{"compound": "Cr3Sn", "space_group": "Pm-3n", "method": "GGA-PBEsol", "formation energy [eV per atom]": 0.22}